First-principles data

Within LDA, Sn4HfS4Se6 (P3m1) is found to have a conduction-band effective mass of 0.40 m_e.
Within LDA, CaSnP2 (I-42d, tetragonal) is found to have a conduction-band effective mass of 0.68 m_e.
Within r²SCAN+rVV10, MgZn4Te5 (I-4m2, tetragonal) is found to have a conduction-band effective mass of 0.13 m_e.
Cd2Si2P3Sb (C2, monoclinic) was studied in r2SCAN, where its conduction-band effective mass equals 0.23 m_e.
GaAl2BAs4 (Amm2, orthorhombic) was studied in r2SCAN, where its conduction-band effective mass equals 0.18 m_e.
Within HSE06, KBa2InBr6 (R3, rhombohedral) is found to have a conduction-band effective mass of 1.12 m_e.
Within SCAN+rVV10, PtHgS2 (P3m1, trigonal) is found to have a conduction-band effective mass of 0.33 m_e.
CdZn2STeSe (C2, monoclinic) was studied in r2SCAN, where its conduction-band effective mass equals 0.13 m_e.
CaGa2O4 (P21) was studied in PBEsol, where its conduction-band effective mass equals 0.36 m_e.
Within r²SCAN+D4, LiSrTlCl6 (P312, trigonal) is found to have a conduction-band effective mass of 0.63 m_e.
Within r2SCAN, Sr2ZnO3 (Pnma, orthorhombic) is found to have a conduction-band effective mass of 0.34 m_e.
Within r²SCAN+D3(BJ), Zn4Se3SF4 (P1, triclinic) is found to have a conduction-band effective mass of 0.52 m_e.
Within r2SCAN, BeAu2SiTe4 (I-4, tetragonal) (remark: doubtful) is found to have a conduction-band effective mass of 0.07 m_e.
Within SCAN+rVV10, Ba2NaAuO4 (P4/mmm, tetragonal) (remark: doubtful) is found to have a conduction-band effective mass of 0.72 m_e.
Within PBEsol+D3(BJ), Rb2MgCdAs2 (P-4m2, tetragonal) is found to have a conduction-band effective mass of 0.10 m_e.
Within HSE06, Ga2Al3PAs4 (R3m) is found to have a conduction-band effective mass of 0.34 m_e.